Relaxed structures from a DFT study of the aqueous cleavage of the Si-C bond of Si(OH)3-CH2F (a cluster model of a low-k film, as made or after a plasma) by F⁻; 3 further explicit waters

They can include metastable forms and fragments. Learned potentials proposed many of the starting structures.

The reactants' complex (1 C, 2 F, 11 H, 6 O and 1 Si atoms, charge -1, singlet), relaxed in B3LYP-D4 in a continuum of water:
21
pbc="F F F"
O 0.307 1.768 -0.277
Si -0.782 0.725 -0.919
O -1.825 0.158 0.21
O -0.04 -0.49 -1.73
C -1.832 1.679 -2.15
F -1.01 2.323 -3.12
F 1.509 -1.479 1.855
O -1.02 -1.913 1.692
O 2.136 -1.596 -0.637
O 1.46 1.086 2.038
H 0.736 1.539 0.595
H -1.556 -0.635 0.755
H 0.793 -0.887 -1.349
H -2.43 2.463 -1.659
H -2.522 1.017 -2.699
H -0.027 -1.793 1.764
H -1.145 -2.756 1.233
H 2.925 -1.05 -0.763
H 1.941 -1.56 0.346
H 1.483 0.083 2.021
H 0.898 1.317 2.793

The products' complex (1 C, 2 F, 11 H, 6 O and 1 Si atoms, charge -1, singlet), relaxed in B3LYP-D4 in a continuum of water:
21
pbc="F F F"
O -0.284 0.313 -2.611
Si 1.011 0.162 -1.593
O 1.185 1.596 -0.813
O 1.011 -1.118 -0.673
C -2.204 0.699 0.431
F -2.518 0.036 -0.783
F 2.223 0.118 -2.686
O 1.113 -1.004 1.931
O -1.149 -2.683 -0.687
O 1.971 1.558 1.787
H -1.154 0.249 -2.185
H 1.52 1.591 0.121
H -1.875 -2.042 -0.731
H -1.876 1.717 0.181
H -3.113 0.714 1.046
H 1.05 -1.066 0.922
H 0.197 -1.047 2.245
H -1.401 0.136 0.923
H -0.329 -2.111 -0.699
H 2.932 1.562 1.909
H 1.69 0.621 1.964

An intermediate (1 C, 2 F, 11 H, 6 O and 1 Si atoms, charge -1, singlet), relaxed in B3LYP-D4 in a continuum of water:
21
pbc="F F F"
O 1.615 0.481 -0.86
Si 0.1 -0.227 -1.137
O -0.714 0.913 -0.096
O -0.372 -1.483 -0.102
C -0.854 0.256 -2.717
F -1.69 1.411 -2.573
F 0.881 -1.446 -2.176
O -1.349 1.107 2.505
O 2.446 0.395 1.828
O 0.225 -1.192 2.605
H 2.325 0.037 -1.347
H -1.033 1.694 -0.571
H -0.047 -2.344 -0.402
H -0.159 0.484 -3.541
H -1.512 -0.564 -3.047
H -1.149 1.048 1.53
H -2.299 0.933 2.578
H 1.736 -0.175 2.198
H 2.188 0.486 0.884
H -0.361 -0.422 2.781
H 0.024 -1.393 1.662

A reactant or product on its own (1 C, 1 F, 5 H, 3 O and 1 Si atoms, singlet), relaxed in B3LYP-D4 in a continuum of water:
11
pbc="F F F"
O 1.624 0.644 -0.547
Si 0.092 0.082 -0.431
O -0.159 -1.35 -1.194
O -0.891 1.176 -1.152
C -0.246 -0.119 1.402
F -0.07 1.118 2.08
H 1.979 0.922 -1.405
H 0.346 -2.134 -0.927
H -1.829 0.965 -1.28
H -1.281 -0.452 1.587
H 0.435 -0.851 1.867
